| Formula | Symmetry | Case | Theory | Remark | Result |
|---|---|---|---|---|---|
| Pd5ZnP | P4/mmm | - | hybrid DFT (HSE06) | - | near-Fermi-level density of states (DOS, window half-width ≈ 0.4 eV) 0.273 states/eV per atom |
| orthorhombic CuAlSSe | Ama2 | - | DFT (LDA) | doubtful: it includes the strain energy of another functional's geometry | formation enthalpy -0.71 eV/atom |
| rhombohedral Ti7PtC5 | R-3m | middle pair | DFT (r2SCAN) | - | near-Fermi-level density of states (DOS, window half-width ≈ 0.4 eV) 0.495 states/eV per atom; defect pairing energy (negative when pairing is favourable) -0.533 eV |
| monoclinic PdCuBr6 | C2/m | - | rev-vdW-DF2 | - | volume 26.8 Å³ per atom |